| Compound | Space group | System | Functional | Remark | Activation energy of diffusion with equilibrium vacancies, W-rich [eV] | Activation energy of diffusion with equilibrium vacancies, Si-rich [eV] |
|---|---|---|---|---|---|---|
| WSi2 | I4/mmm | Ir migration by the vacancy mechanism, on W's site, paired with a vacancy of W, rich limits set by the pure elements or spontaneous vacancies, ignoring other compounds | optB86b-vdW on r2SCAN geometries | the same calculation in r2SCAN missed its lab check; may not be converged with the cell's size; an upper bound; diffusion in real samples may be far faster | 8.92 | 8.00 |